Computed values

r²SCAN gives silver cadmium indium selenide (AgCdInSe3) (Cm, #8) a lowest optical phonon frequency at Γ (imaginary shown as negative) of 26.09 cm-1.

GGA-PBEsol predicts that AlCdSbSe (R3m, #160) (biaxial ε_∥ = -3%, (0001) plane) has a lowest optical phonon frequency at Γ (imaginary shown as negative) of 39.21 cm-1.

GGA-PBEsol gives TiPtSi (F-43m) (at 4 GPa) a lowest optical phonon frequency at Γ (imaginary shown as negative) of 269.1 cm-1, an isotropic average of the lattice thermal conductivity tensor at 300 K of 36.97 W m-1 K-1 and an average κ_L at 300 K (isotopically pure) of 38.80 W m-1 K-1.

r²SCAN predicts that yttrium tungsten oxide (Y6WO12) (R-3, #148) has a lowest optical phonon frequency at Γ (imaginary shown as negative) of 113.1 cm-1.

PET-OMat-S (machine-learned potential) predicts that Ti3Pt2Ga intermetallic (P4/mmm, #123) has a lowest optical phonon frequency at Γ (imaginary shown as negative) of 63.48 cm-1.

GGA-PBEsol gives Mg2CdSc6In3 intermetallic (C2/m, #12) (biaxial ε_∥ = +2.4%, (100) plane) a lowest optical phonon frequency at Γ (imaginary shown as negative) of 35.07 cm-1.

EAM (force field) predicts that WCuAl4 (I4/mmm) has a lowest optical phonon frequency at Γ (imaginary shown as negative) of -98.93 cm-1.

r²SCAN predicts that VFeCoSn intermetallic (F-43m, #216) (remark: doubtful) has a lowest optical phonon frequency at Γ (imaginary shown as negative) of 165.6 cm-1.